Calculated properties

formula & system & functional & remark & O 1s BE shift (initial state only) vs. mean O BE of the defect-free film [eV] & O 1s binding energy shift without final-state effects, relative to the same atom in the absence of the defect [eV] \\
\hline
a-InGaZnO$_{4}$ (low density, 5.24 g/cc) & O atom (bonded to 3 Ga; 2.33 Å from the defect) at interstitial H (charge +1; as a hydroxyl; nearest metals Ga at 2.4 Å, Ga at 2.5 Å, Ga at 2.5 Å, Ga at 2.6 Å and Zn at 2.8 Å) & r²SCAN & not checked against measurements; a learned potential made the glass; without the cell's charged background, about 0.2 eV higher per unit of positive charge; with the core hole its sign may differ & 0.67 & 0.19 \\
amorphous In-Ga-Zn oxide (In:Ga:Zn = 4:2:3) & O atom (bonded to 3 In and 1 Zn; 3.17 Å from the defect) at interstitial H (charge +1; as a hydroxyl; nearest metals Zn at 2.4 Å, In at 2.5 Å, Zn at 2.5 Å, In at 2.6 Å and In at 2.6 Å) & r²SCAN & not checked against measurements; a learned potential made the glass; without the cell's charged background, about 0.2 eV higher per unit of positive charge; with the core hole its sign may differ & -0.27 & 0.12 \\
amorphous phase of In-Ga-Zn-O with 2:2:1 cation stoichiometry & O atom (bonded to 1 In, 1 Ga and 2 Zn; 2.73 Å from the defect) at interstitial H (charge +1; as a hydroxyl; nearest metals Ga at 2.4 Å, Ga at 2.4 Å, In at 2.9 Å, In at 3.1 Å and Ga at 3.1 Å) & r²SCAN & not checked against measurements; a learned potential made the glass; without the cell's charged background, about 0.2 eV higher per unit of positive charge; with the core hole its sign may differ & -0.02 & 0.22 \\
amorphous In-Ga oxide (In:Ga = 1:5) & O atom (neighbours Ga at 1.85 Å (which has 4 O), Ga at 1.94 Å (6 O), Ga at 1.96 Å (5 O); 3.19 Å from the defect) at an O vacancy holding one H (charge +1; as H on metal; the missing O was bonded to 1 In and 3 Ga; nearest metals Ga at 2.0 Å, In at 2.3 Å, Ga at 2.4 Å, Ga at 2.9 Å and In at 3.6 Å) & r²SCAN & not checked against measurements; a learned potential made the glass; without the cell's charged background, about 0.2 eV higher per unit of positive charge; with the core hole its sign may differ & 0.32 & -0.34 \\
amorphous indium-zinc oxide (1:1 In:Zn) & O atom (bonded to 2 In and 2 Zn; 3.60 Å from the defect) at interstitial H (charge +1; as a hydroxyl; nearest metals Zn at 2.2 Å, Zn at 2.3 Å, In at 2.4 Å, Zn at 2.8 Å and In at 2.9 Å) & r²SCAN & not checked against measurements; a learned potential made the glass; without the cell's charged background, about 0.2 eV higher per unit of positive charge; with the core hole its sign may differ & 0.08 & 0.12 \\
amorphous phase of In-Ga-Zn-O with 1:1:4 cation stoichiometry & O atom (bonded to 1 In, 1 Ga and 1 Zn; 3.27 Å from the defect) at interstitial H (charge +1; as a hydroxyl; nearest metals Zn at 2.3 Å, Ga at 2.4 Å, Ga at 2.7 Å, Zn at 2.8 Å and Zn at 3.2 Å) & r²SCAN & not checked against measurements; a learned potential made the glass; includes a lasting rearrangement of the glass; without the cell's charged background, about 0.2 eV higher per unit of positive charge; with the core hole its sign may differ & 0.09 & 0.12 \\
amorphous In-Zn oxide (In:Zn = 1:3) & O atom (bonded to 1 In and 3 Zn; 2.87 Å from the defect) at interstitial H (charge -1; as a hydroxyl; nearest metals Zn at 2.0 Å, Zn at 2.2 Å, Zn at 2.6 Å, In at 2.6 Å and Zn at 2.7 Å) & r²SCAN & not checked against measurements; a learned potential made the glass; it may ionize in a larger cell; metals trap two of the electrons, and in HSE06 such forms are almost never as stable as charge +1; without the cell's charged background, about 0.2 eV higher per unit of positive charge; with the core hole its sign may differ & -0.03 & -0.17 \\
amorphous phase of In-Ga-Zn-O with 2:1:1 cation stoichiometry & O atom (bonded to 1 In and 2 Ga; 2.72 Å from the defect) at an O vacancy holding one H (charge -1; as H on metal; the missing O was bonded to 3 In and 1 Zn; nearest metals Ga at 1.6 Å, In at 1.7 Å, In at 2.4 Å, Zn at 3.0 Å and In at 3.6 Å) & r²SCAN & not checked against measurements; a learned potential made the glass; metals trap two of the electrons, and in HSE06 such forms are almost never as stable as charge +1; without the cell's charged background, about 0.2 eV higher per unit of positive charge; with the core hole its sign may differ & -0.08 & 0.03 \\
amorphous gallium-zinc oxide (2:1 Ga:Zn) & O atom (bonded to 1 Ga and 2 Zn; 3.65 Å from the defect) at interstitial H (charge -1; as a hydroxyl; nearest metals Ga at 2.4 Å, Ga at 2.4 Å, Ga at 2.5 Å, Ga at 2.5 Å and Ga at 2.6 Å) & r²SCAN & not checked against measurements; a learned potential made the glass; metals trap two of the electrons, and in HSE06 such forms are almost never as stable as charge +1; without the cell's charged background, about 0.2 eV higher per unit of positive charge; with the core hole its sign may differ & -0.69 & 0.00 \\
amorphous Ga-Zn oxide (Ga:Zn = 5:1) & O atom (bonded to 3 Ga; 3.91 Å from the defect) at an O vacancy (charge 0; the missing O was bonded to 3 Ga; nearest metals Ga at 1.6 Å, Ga at 1.6 Å, Ga at 2.3 Å, Ga at 3.3 Å and Ga at 3.7 Å) & r²SCAN & not checked against measurements; a learned potential made the glass; with the core hole its sign may differ & 0.09 & -0.01 \\
amorphous In-Ga-Zn oxide (In:Ga:Zn = 5:1:6) & O atom (bonded to 1 In and 3 Zn; 2.72 Å from the defect) at an O vacancy holding two H (charge 0; as two H on metals; the missing O was bonded to 1 In and 3 Zn; nearest metals Zn at 1.9 Å, Zn at 1.9 Å, In at 2.1 Å, Zn at 2.2 Å and In at 3.6 Å) & r²SCAN & not checked against measurements; a learned potential made the glass; with the core hole its sign may differ & -0.39 & 0.28 \\
amorphous phase of In-Ga-Zn-O with 10:1:1 cation stoichiometry & O atom (of a hydroxyl; neighbours In at 2.23 Å (which has 6 O), In at 2.35 Å (6 O), In at 2.41 Å (6 O); H at 0.971 Å; 0.97 Å from the defect) at interstitial H (charge +1; as a hydroxyl; nearest metals In at 2.5 Å, In at 2.6 Å, In at 2.6 Å, In at 2.9 Å and In at 3.1 Å) & r²SCAN & not checked against measurements; a learned potential made the glass; without the cell's charged background, about 0.2 eV higher per unit of positive charge; with the core hole its sign may differ & 0.71 & 0.98 \\